substoichiometric polar Pca2_1 Hf$_{0.5}$Zr$_{0.5}$O$_{2}$ with uncompensated oxygen vacancies occupying 1.56% of the O sublattice, (001) film at +2% biaxial strain, one quasi-random Hf16Zr16O63 cell
functional: r2SCAN+rVV10
mean bond length around Hf: 2.145 Å